DFT results

RbLaZr₂S₆ (rubidium lanthanum zirconium sulfide) (space group P4/mmm, No. 123)
functional: DFT-PBE
remark: doubtful: the gap is so narrow that the bands may be inverted
hole mass (harmonic mean over directions): 0.703 m_e

PbSiN₂ (space group P3m1, No. 156), +1% biaxial strain parallel to (0001), zero out-of-plane strain
functional: r2SCAN+rVV10
hole mass (harmonic mean over directions): 0.482 m_e
energy relative to the unstrained cell: 3.355 meV/atom
mean in-plane stress, positive in tension: 3.461 GPa

ZnSnO₃ (zinc tin oxide) (space group C2/m, No. 12), P = 6 GPa
functional: DFT-PBE
remark: doubtful: the differences between the cells may be largely numerical noise or rounding
hole mass (harmonic mean over directions): 2.801 m_e

HfSiO₄ (space group I4₁/amd, No. 141), uniaxial [100] strain of +1.2%
functional: optB88-vdW
hole mass (harmonic mean over directions): 2.259 m_e

tetragonal BaTiO₃ (space group P4mm, No. 99)
functional: MS2
remark: doubtful
hole mass (harmonic mean over directions): 1.232 m_e

TiSi₃O₈ (space group C2/m, No. 12), +2.25% biaxial strain parallel to (010), zero out-of-plane strain
functional: DFT (LDA)
hole mass (harmonic mean over directions): 1.712 m_e

BiSeI (space group Pnma, No. 62)
functional: DFT (LDA)
hole mass (harmonic mean over directions): 0.912 m_e

TiSi₃C₄ (space group P-4m2, No. 115)
functional: DFT-PBEsol
hole mass (harmonic mean over directions): 0.653 m_e
shear modulus (Hill average): 94.66 GPa
Young's modulus (Hill average): 246.0 GPa
elastic constant C11: 430.1 GPa
elastic constant C12: 42.06 GPa

SiO2 (space group C2/c)
functional: revPBE+D3(BJ)
remark: doubtful
hole mass (harmonic mean over directions): 2.381 m_e

MgSc₂HfO₆ (magnesium scandium hafnium oxide) (space group P-3m1, No. 164), fixed MgAl₂HfO₆ cell
functional: mBJ
hole mass (harmonic mean over directions): 4.015 m_e

AlGaAs2 (space group P3m1)
functional: MS2
hole mass (harmonic mean over directions): 0.207 m_e

In₄GaP₄As (space group Cm, No. 8), under biaxial strain of +2% in the (001) plane
functional: GLLB-SC
hole mass (harmonic mean over directions): 0.159 m_e

tetragonal K₂SnCl₆
functional: DFT (LDA)
remark: doubtful
hole mass (harmonic mean over directions): 1.498 m_e

MgZn₃O₄ (magnesium zinc oxide) (space group P3m1, No. 156)
functional: PBE+D3(BJ)
hole mass (harmonic mean over directions): 0.680 m_e

PbZn₅S₃Se₃ (space group P3m1, No. 156)
functional: r2SCAN+D3(BJ)
hole mass (harmonic mean over directions): 0.509 m_e

PCl3 (space group R-3), at 1 GPa
functional: optB88-vdW
hole mass (harmonic mean over directions): 1.695 m_e